Simulation summary

compound & symmetry & system & functional & bond length B-O (the 2nd shortest at the defect) [Å] & bond length B-O (the shortest at the defect) [Å] \\
\hline
MgO & Fm-3m & B on Mg's site next to B on Mg's site, charge -1, C2v symmetry & RPBE at r2SCAN's lattice & 1.454 & 1.453 \\